Computed values

According to PBEsol, NbTaLi2O6 [R3] has a ΔE_mix vs. R3c LiNbO3 and R3c LiTaO3 of 1.800 meV atom⁻¹.